First-principles data

- CuNb<sub>2</sub>(101) slab [I4/mcm], 9.5 Å thick film: r2SCAN+SOC computed band gap E<sub>g</sub> 0.0 eV
- HoKS<sub>2</sub> [R-3m]: HSE06 hybrid DFT (remark: not the ground state; doubtful: the run may have ended in a false, metastable or unconverged electronic or spin state) computed band gap E<sub>g</sub> 1.1 eV